La2AgAu4Zn3 [P-4m2] by DFT-r2SCAN → resistivity–mean free path product along the worst axis 19.7 ×10⁻¹⁶ Ω m²
MgP4 [P41212] by DFT-r2SCAN → valence-band separation Ev1 − Ev2 0.00 eV
Ni2BaS3 [P41212] by DFT-r2SCAN → band gap pressure coefficient 40.3 meV/GPa, calculated derivative of the band gap with respect to ln V -2.37 eV, bulk modulus of elasticity 58.9 GPa
CrCs3H6 [Fm-3m] by DFT-r2SCAN → ΔE_hull 0.0 meV per atom, cohesive energy (E_coh) 2.24 eV per atom, crystal density 3.85 g cm⁻³
Rh3MnLa2Ge4 [P-4m2] by DFT-r2SCAN → avg. Bader vol. (La) 21.1 Å3, avg. Bader vol. (Mn) 14.1 Å3, avg. Bader vol. (Rh) 20.5 Å3, avg. Bader vol. (Ge) 17.9 Å3
ScCo5Ga7 [Imm2] by DFT-r2SCAN → magnetization 0.41 T, spin polarization at the Fermi level -31 %
C6H5N2O6Rb [P21/c] by r²SCAN+rVV10 → valence-band separation Ev1 − Ev2 0.00 eV
InNiSr3O6 [P21/c] by r²SCAN+U → valence band effective density of states Nv at 300 K 2.8e+20 per cm³, energy separation to the next valence band of the same spin 0.00 eV, depth of the opposite-spin valence-band top below the VBM 0.69 eV